When AlF6NaTl2 [Fm-3m, #225] is calculated with GGA-PBEsol, the volume is 14 Å³ per atom.